Calculated properties

Crystal & System & Method & Remark & Thermodynamically stable charge state with E$_{F}$ at the 4H-SiC valence band maximum [e] & Thermodynamically stable charge state with the Fermi level at the 4H-SiC CBM [e] \\
\hline
C on Si's site near the interface of nitrided SiO2 on the polar faces of 4H-SiC & 0.7 Å into the 4H-SiC from interface 1, the Si face, (0001), of 4H-SiC against nitrided SiO2 & HISS & one site in one model; shallow levels aren't counted & 1 & -2 \\